Calculations on the (001) surface of AgPdMn2As2 [P-4m2] (13.0 Å film) with PBEsol (remark: not the ground state) yield a density of states within about 0.2 eV of the Fermi level of 0.438 states/eV per atom, a spin polarisation near the Fermi level of 6.75 % and a largest spin moment on one atom of 3.924 μB.
Calculations on the (111) surface of NaTl-type LiCd [Fd-3m] (11.6 Å film) with WC yield a density of states within about 0.2 eV of the Fermi level of 0.405 states/eV per atom.
With r²SCAN+rVV10, we obtain for a film, in (001) orientation, of MnP (approximately 9 Å thick, with As on the outermost P sites) (remark: doubtful: the cells may be in different spin or electronic states, so their differences needn't come from the stated change) a density of states within about 0.2 eV of the Fermi level of 0.432 states/eV per atom, a spin polarisation near the Fermi level of -52.62 % and a largest spin moment on one atom of 3.057 μB.
With PBE, we obtain for the (010) surface of W2C [Pbcn] (12.1 Å film) a density of states within about 0.2 eV of the Fermi level of 0.536 states/eV per atom.
Calculations on the (110) surface plane of TiTaSi<sub>4</sub> [#22] (t<sub>film</sub> = 8.3 Å) with rSCAN yield a density of states within about 0.2 eV of the Fermi level of 0.507 states/eV per atom.
Calculations on the (100) surface plane of TiFeSb<sub>4</sub> [#97] (t<sub>film</sub> = 10.0 Å) with PBE yield a density of states within about 0.2 eV of the Fermi level of 0.704 states/eV per atom, a spin polarisation near the Fermi level of -10.98 % and a largest spin moment on one atom of 2.615 μB.
With r2SCAN, we obtain for the (010) surface plane of Cu<sub>3</sub>Al [#11] (t<sub>film</sub> = 8.1 Å) (remark: doubtful) a density of states within about 0.2 eV of the Fermi level of 0.300 states/eV per atom.
With PBE, we obtain for the (100) surface plane of PtPdSi<sub>2</sub> [#31] (t<sub>film</sub> = 7.2 Å) a density of states within about 0.2 eV of the Fermi level of 0.406 states/eV per atom.
Calculations on the (110) surface plane of MnNiAl<sub>2</sub> [#123] (t<sub>film</sub> = 7.9 Å) with PBE yield a density of states within about 0.2 eV of the Fermi level of 0.535 states/eV per atom, a spin polarisation near the Fermi level of -26.39 % and a largest spin moment on one atom of 2.966 μB.
Calculations on the (10-10) surface plane of Mn<sub>3</sub>Ir [#194] (t<sub>film</sub> = 4.5 Å) with r²SCAN+rVV10 (remark: doubtful) yield a density of states within about 0.2 eV of the Fermi level of 1.240 states/eV per atom.
With r²SCAN+D3(BJ), we obtain for a 2D slab of 1T-TiSe<sub>2</sub> [#164] (layer count 2) a density of states within about 0.2 eV of the Fermi level of 0.233 states/eV per atom.
With PBEsol, we obtain for TiTaNbC<sub>3</sub> [#107] a density of states within about 0.2 eV of the Fermi level of 0.325 states/eV per atom, a shear modulus (Hill average) of 219.7 GPa, a Young's modulus (Hill average) of 533.6 GPa, an elastic constant C11 of 598.9 GPa, an elastic constant C12 of 219.2 GPa and an elastic constant C13 of 120.1 GPa.
Calculations on the (110) surface plane of ordered W<sub>0.5</sub>Mo<sub>0.5</sub>Si<sub>2</sub> [#67] (t<sub>film</sub> = 7.8 Å) with PBEsol yield a density of states within about 0.2 eV of the Fermi level of 0.419 states/eV per atom.
With revPBE, we obtain for the (100) surface of β-Sn [I41/amd] (5.9 Å film) a density of states within about 0.2 eV of the Fermi level of 0.580 states/eV per atom.
With PBEsol, we obtain for the (0001) surface plane of In [#194] (t<sub>film</sub> = 13.6 Å) (remark: doubtful) a density of states within about 0.2 eV of the Fermi level of 0.542 states/eV per atom.
With rev-vdW-DF2, we obtain for the (001) surface plane of β-Co (t<sub>film</sub> = 5.2 Å) a density of states within about 0.2 eV of the Fermi level of 1.573 states/eV per atom, a spin polarisation near the Fermi level of -80.48 % and a largest spin moment on one atom of 1.822 μB.